First-principles data

Cl on O's site in amorphous In2O3, mean over sites by r²SCAN (remark: a learned potential made the glass; not checked against measurements; the sites that gave a value needn't be typical) => ΔE for filling V_O with ½Cl2 (q = 0 → +1, E_F = E_CBM, negative if favorable) -1.99 eV, ΔE for filling V_O with ½Cl2 (q = +2 → +1, E_F = E_CBM, negative if favorable) -1.04 eV
one N atom replacing one O atom in a-InGaZnO4 at a reduced density of 4.75 g/cm³, first shell of the O site before the defect is introduced: Ga at 1.82 Å, In at 2.07 and 2.17 Å by r²SCAN (remark: a learned potential made the glass; not checked against measurements, and a related check on crystals missed; one site in one model) => ΔE for filling V_O with ½N2 (q = 0 → -1, E_F = E_CBM, negative if favorable) 0.90 eV, ΔE for filling V_O with ½N2 (q = +2 → -1, E_F = E_CBM, negative if favorable) -0.47 eV